TiZr₆Bi in P3 / r2SCAN meta-GGA / formation energy -0.13 eV per atom
CClN in Imm2 / RPA@r2SCAN / formation energy 0.38 eV per atom
WZr₂Se₃Te₃ in Cm, at 4 GPa / HISS / calculated band gap 0.00 eV
delafossite PdCoO₂, +4.5% shear strain between [1-100] and [0001] / HSE12s / density of states within about 0.2 eV of the Fermi level 0.071 states/eV per atom / energy relative to the unstrained cell 4.580 meV/atom / shear stress 3.252 GPa
Ni5Cu7 in P3m1 / SOGGA (remark: doubtful: it includes the strain energy of another functional's geometry) / formation energy 0.02 eV per atom
MgMn₅Te₆ in P3m1 / r2SCAN meta-GGA / volume 32.7 Å³ per atom
C₁₄H₁₂N₂O₄ in P1̄ / rVV10 (remark: doubtful) / hole mass (harmonic mean over directions) 3.985 m_e
CuPdSn2S6 in Cm / BEEF-vdW / magnetic moment 0.07 μB per atom
CoAu₂In₂ in P3̄m1 / GGA-PBEsol / calculated band gap 0.00 eV
InAl5PSb5 in P3m1 / revPBE0 / calculated band gap 1.13 eV
YGaI in P3̄m1 / PET-OMat-S (machine-learned potential) (remark: doubtful: it includes the strain energy of another functional's geometry) / formation energy -1.12 eV per atom
SrMnP in P4/nmm, at 1.5 GPa / PBEsol+DMFT / largest lasting moment of a d shell in the paramagnet 1.559 μB / largest instantaneous moment of a d shell 2.389 μB / mass enhancement of the quasiparticles 3.065